{"formula": "NaAuSe", "sg": "Cmme", "xc": "r2SCAN+rVV10", "static relative permittivity": 8.1}
{"formula": "TlLaCdSe3", "sg": "R3m", "xc": "r²SCAN", "static relative permittivity": 17.8}
{"formula": "RuSbAs", "sg": "Pmn21", "xc": "r²SCAN", "static relative permittivity": 33.7}
{"formula": "defect chalcopyrite mercury gallium sulfide", "xc": "r²SCAN", "static relative permittivity": 11.2}